First-principles data

* 2D NbOI₂ (monolayer, NbOI₂ prototype), under +4% uniaxial strain along the halogen-bridged direction, M–O chain axis clamped, relaxed from polar starting geometry: r²SCAN+rVV10 (remark: this method missed its lab check) polar displacement of the metals along the metal-oxygen chain axis 0.104 Å
* NbOI₂-structured monolayer NbOBr₂, under +2% uniaxial strain along the halogen-bridged direction, M–O chain axis clamped, relaxed from polar starting geometry: LDA (remark: the same calculation in r2SCAN+rVV10 missed its lab check; it has no polar well) polar displacement of the metals along the metal-oxygen chain axis 0.000 Å